When MgCd2ZnO4 [P3m1] is calculated with r²SCAN, the hole mass (harmonic mean over directions) is 0.724 m_e.